Calculated properties

At the HSE06 on r²SCAN+rVV10 geometries level, Sc-doped rocksalt GaN with 66.7% of the cation sites substituted (stress-free, one quasi-random Sc32Ga16N48 cell) (remark: the same calculation in r2SCAN+rVV10 missed its lab check) shows a relative energy with respect to the wurtzite phase of 5.3 meV per formula unit.
According to r²SCAN+rVV10, layered hexagonal phase of Al₀.₆₇Sc₀.₃₃N with silicon on 6.25% of the cation sites and a compensating cation-vacancy concentration of 2.08% of those sites, constrained to stay flat (stress-free, one quasi-random Al28Sc16Si3N48 cell) (remark: not checked against measurements) has a relative energy with respect to the wurtzite phase of 109.7 meV per formula unit.
According to DFT-LDA, B-alloyed layered hexagonal AlN (buckling fixed at zero) with an overall B cation fraction of 25% and layer-by-layer dopant filling of contiguous basal planes (stress-free, Al36B12N48 cell) (remark: not checked against measurements) has a relative energy with respect to the wurtzite phase of 509.1 meV per formula unit.
At the r²SCAN+rVV10 level, layered hexagonal GaN co-doped with 25 cat% Ca and 25 cat% Zr, held flat (stress-free, one quasi-random Ga24Ca12Zr12N48 cell) (remark: not checked against measurements) shows a relative energy with respect to the wurtzite phase of 125.9 meV per formula unit.
At the r²SCAN+rVV10 level, layered hexagonal (held flat) AlN with Zn on 25% of the cation sites and Hf on 25% of the cation sites (stress-free, one quasi-random Al24Zn12Hf12N48 cell) (remark: not checked against measurements) shows a relative energy with respect to the wurtzite phase of 115.0 meV per formula unit.
According to r²SCAN+rVV10, the layered hexagonal polymorph of GaN (kept unbuckled) containing 8.33% zinc in its cation sublattice and 8.33% oxygen in its anion sublattice (stress-free, one quasi-random Ga44Zn4N44O4 cell) (remark: not checked against measurements) has a relative energy with respect to the wurtzite phase of 441.3 meV per formula unit.
At the HSE06 on r²SCAN+rVV10 geometries level, zinc blende Al0.67Sc0.33N with In on 12.5% of the cation sites (stress-free, one quasi-random Al26Sc16In6N48 cell) (remark: not checked against measurements) shows a relative energy with respect to the wurtzite phase of 97.6 meV per formula unit.
According to DFT-LDA, vacancy-compensated layered hexagonal Al₀.₆₇Sc₀.₃₃N (buckling fixed at zero, 18.8 cation% Zn, 6.25% of N sites vacant) (stress-free, one quasi-random Al23Sc16Zn9N45 cell) (remark: not checked against measurements) has a relative energy with respect to the wurtzite phase of -6.7 meV per formula unit.
At the DFT (PBEsol) level, held-flat layered hexagonal AlN with O on the anion sublattice (6.25% of sites) and compensating vacancies on the cation sublattice (2.08% of sites) (stress-free, Al47N45O3 cell) (remark: not checked against measurements) shows a relative energy with respect to the wurtzite phase of 166.6 meV per formula unit.
At the HSE06 on r²SCAN+rVV10 geometries level, NaCl-type Al₀.₇₅Sc₀.₂₅N with Ti on 12.5% of cation sites, compensated by 4.17% cation-site vacancies (stress-free, one quasi-random Al28Sc12Ti6N48 cell) (remark: the same calculation in r2SCAN+rVV10 missed its lab check) shows a relative energy with respect to the wurtzite phase of 47.1 meV per formula unit.
At the r2SCAN meta-GGA level, rock salt Ga0.75Sc0.25N with Gd on 16.7% of the cation sites (stress-free, one quasi-random Ga28Sc12Gd8N48 cell) (remark: the same calculation in r2SCAN+rVV10 missed its lab check) shows a relative energy with respect to the wurtzite phase of 345.7 meV per formula unit.
According to DFT-LDA, Zn-Zr codoped zincblende AlN with 4.17% and 4.17% of the cations replaced, respectively (stress-free, one quasi-random Al44Zn2Zr2N48 cell) (remark: not checked against measurements) has a relative energy with respect to the wurtzite phase of 56.6 meV per formula unit.
At the r2SCAN meta-GGA level, cubic (B1) AlN with 4.17% cation-site Mg and 4.17% anion-site O substitution (stress-free, one quasi-random Al46Mg2N46O2 cell) (remark: the same calculation in r2SCAN+rVV10 missed its lab check) shows a relative energy with respect to the wurtzite phase of 315.9 meV per formula unit.
At the DFT-LDA level, NaCl-type Al₀.₇₅Sc₀.₂₅N with Ge on 18.8% of cation sites, compensated by 6.25% cation-site vacancies (stress-free, one quasi-random Al24Sc12Ge9N48 cell) (remark: the same calculation in r2SCAN+rVV10 missed its lab check) shows a relative energy with respect to the wurtzite phase of 106.6 meV per formula unit.
According to HSE06 on r²SCAN+rVV10 geometries, zinc blende Al0.67Sc0.33N with Lu on 12.5% of the cation sites (stress-free, one quasi-random Al26Sc16Lu6N48 cell) (remark: not checked against measurements) has a relative energy with respect to the wurtzite phase of 149.0 meV per formula unit.
According to r²SCAN+rVV10, zinc blende GaN doped with 33.3% Lu on the cation sites (stress-free, one quasi-random Ga32Lu16N48 cell) (remark: not checked against measurements) has a relative energy with respect to the wurtzite phase of 62.7 meV per formula unit.
At the DFT-LDA level, zinc blende AlN (stress-free) (remark: not checked against measurements) shows a relative energy with respect to the wurtzite phase of 45.1 meV per formula unit.
According to r²SCAN+rVV10, In-doped rocksalt GaN with 4.17% of the cation sites substituted (stress-free, one quasi-random Ga46In2N48 cell) (remark: this method missed its lab check) has a relative energy with respect to the wurtzite phase of 876.2 meV per formula unit.
At the DFT (PBEsol) level, h-BN-like GaN with 16.7% Y substitution on the cation sublattice, layers constrained to be planar (stress-free, one quasi-random Ga40Y8N48 cell) (remark: not checked against measurements) shows a relative energy with respect to the wurtzite phase of 331.8 meV per formula unit.
According to DFT-LDA, Ca-V codoped zincblende AlN with 4.17% and 2.08% of the cations replaced, respectively (stress-free, one quasi-random Al45Ca2VN48 cell) (remark: not checked against measurements) has a relative energy with respect to the wurtzite phase of 61.8 meV per formula unit.
At the r²SCAN+rVV10 level, layered hexagonal (held flat) Al0.75Sc0.25N with Mg on 18.8% of the cation sites and compensating vacancies on 6.25% of the N sites (stress-free, one quasi-random Al27Sc12Mg9N45 cell) (remark: not checked against measurements) shows a relative energy with respect to the wurtzite phase of -11.5 meV per formula unit.
According to DFT-LDA, NaCl-type AlN with Hf on 18.8% of cation sites, compensated by 6.25% cation-site vacancies (stress-free, one quasi-random Al36Hf9N48 cell) (remark: the same calculation in r2SCAN+rVV10 missed its lab check) has a relative energy with respect to the wurtzite phase of 58.9 meV per formula unit.
According to r²SCAN+rVV10, layered hexagonal (held flat) GaN with Sc on 33.3% of the cation sites, with the dopants confined to every second basal plane (stress-free, Ga32Sc16N48 cell) (remark: not checked against measurements) has a relative energy with respect to the wurtzite phase of 215.0 meV per formula unit.
According to r²SCAN+rVV10, rock salt AlN with In on 16.7% of the cation sites (stress-free, one quasi-random Al40In8N48 cell) (remark: this method missed its lab check) has a relative energy with respect to the wurtzite phase of 451.5 meV per formula unit.